Computed values

LDA (VWN) predicts that intermetallic HfV5 in P2/m has a D(E) averaged from about 0.4 eV below to about 0.4 eV above E_F of 1.591 states/eV per atom.

PET-OMat-S (machine-learned potential) gives the point defect Sn_Al (site 1 of 2) in intermetallic MgZr12Al3 in P4/mmm (substituted fraction x = 1/6) a substitution energy E_sub of -0.3 eV.

HSEsol gives a (100) slab of sodium silver fluoride NaAgF2 in C2/m (8.2 Å thick film) an ionisation energy of 6.9 eV.

r2SCAN+rVV10 predicts that a (100) slab of yttrium bismuth vanadium oxide YBiV2O8 in I-4m2 (3.6 Å thick film) has an ionisation energy of 7.3 eV.

r2SCAN predicts that a (010) slab of lithium aluminum gallium oxide Li3AlGa2O6 in Cm (13.8 Å thick film) has a calculated bandgap energy of 2.2 eV.

HSE06 gives intermetallic TiTaMn (110) in I4mm (10.7 Å thick film) (remark: doubtful: it includes the strain energy of another functional's geometry) a surface energy per unit area of 2.7 J/m^2.

HLE17 predicts that Mg2TaN3 in C2/c has a CBM effective mass of 0.76 m₀.

PBEsol gives intermetallic Mn2Pt6Ni in Fmmm (remark: not the ground state) a magnetic moment per atom of 0.9 μ_B/atom.

HSE06 predicts that Mg3Ga2GeO8 in Cm has a calculated largest gap near E_F of 4.023 eV and a calculated energy separation between the highest filled and lowest empty states of 4.023 eV.

TASK gives a sheet of ZrTiS4 an ionisation energy of 6.6 eV.

r2SCAN predicts that intermetallic SrCaPtAl (11-20) in R3m (6.5 Å thick film) has a calculated bandgap energy of 0.0 eV.

r2SCAN+D3(BJ) predicts that a sheet of gamma-H4NBr in P4/nmm (2 layers) has a cleavage energy E_cl of 0.5 J/m^2.

r2SCAN predicts that intermetallic EuGa4 in I4/mmm (remark: doubtful) has a D(E) averaged from about 0.4 eV below to about 0.4 eV above E_F of 0.558 states/eV per atom.

PBEsol gives a thin film exposing the (0001) face of intermetallic HfPd3 (around 12 Å in thickness) a calculated bandgap energy of 0.0 eV.

HSE06 predicts that the point defect F_i (q = 0) in sodium scandium silver fluoride Na2ScAgF6 in R3 (simulation box of 30 atoms) has a calculated largest gap near E_F of 4.729 eV, a calculated energy separation between the highest filled and lowest empty states of 0.061 eV, a total spin moment per cell of 1 μB and a max. atomic spin moment m_s of 0.463 μB.

mBEEF gives Y2CuGa in P4/mmm a calculated bandgap energy of 0.0 eV.